In4S3Se3 (C2) by HSE06 => calculated smallest direct gap 0.771 eV
Li2WF6 (P-31m), neutral V_F defect, cell size N_atoms = 27 by LDA => density of states within about 0.4 eV of the Fermi level 0.896 states/eV per atom
Sn3Ge2Si(100) surface (I-4m2), H-passivated thin film, t = 8.6 Å by HSEsol => ionization energy 4.8 eV
Ca₂SnO₄ (Pbam), Re on the Sn site, 1 in every 4 substituted by r2SCAN => calculated widest gap near the Fermi level 1.493 eV, calculated gap between filled and empty levels 0.835 eV; vs expt.: undoped Ca2SnO4 (Pbam): band gap = 5.05 eV